DFT results

Formula, Symmetry, Functional, Remark, Result
rhombohedral Sr2NiIrO6, R-3, r2SCAN+U, -, largest atomic moment 1.69 μB; magnetisation 0.00 T; lead of parallel spins over the best other order -12 meV per magnetic atom
cubic CaFe4Au3O12, Im-3, r2SCAN+U, -, largest atomic moment 3.92 μB; magnetisation 0.00 T; size of the spin polarisation at Fermi level 0.0 %; lead of parallel spins over the best other order -37 meV per magnetic atom
triclinic Na2Mn3O7, P-1, r2SCAN+U, the magnetic order is undecided, largest atomic moment 2.60 μB; magnetisation 0.76 T; lead of parallel spins over the best other order 0.0 meV per magnetic atom
tetragonal Mo2CrP, I-42m, DFT (PBE), -, largest atomic moment 0.81 μB; magnetisation 0.00 T; size of the spin polarisation at Fermi level 0.0 %; lead of parallel spins over the best other order -4 meV per magnetic atom